First-principles data

compound; symmetry; case; method; ΔEf [eV]
MnSrCs2Br6; No. 164; neutral strontium self-interstitial, supercell size: 30 atoms, reference: pure elements; DFT (PBEsol); 0.51
Ti3ZnN2; P63/mmc; neutral Zn vacancy, 48-atom cell, from the pure elements; DFT (PBEsol); 2.50